Calculated properties

Calculations on a single Zn adatom on a pseudomorphic Zn bilayer on the Cu(111) surface with r2SCAN+rVV10 (remark: the added element's arrangement is assumed) yield a nearest Zn neighbor distance in the transition-state geometry of the most favorable hop of 2.72 Å, a vertical distance above the clean surface's outermost atom at the saddle of the minimum-barrier hop of 2.49 Å, a Bader charge at the saddle point of the lowest-barrier hop of 0.03 e and a magnitude of the Hirshfeld atomic spin population N↑ − N↓ of the adatom at the easiest hop's saddle point of 0.00 μ_B.